Q: What does r2SCAN give for the 193Ir Mössbauer parameters of Sr3Ir2C (strontium iridium carbide) (C2/c)?
A: The nuclear quadrupole splitting of Ir is -6.09 mm/s, the electric field gradient V_zz at Ir is -38.7 ×10²¹ V/m² and the Ir quadrupolar asymmetry parameter η_Q is 0.36.

Task: estimate the r2SCAN result for aluminate sodalite Ca4Al6O12S (at 600 K).
Answer: heat-capacity-weighted relative anharmonic linewidth (% of phonon frequency) 4.6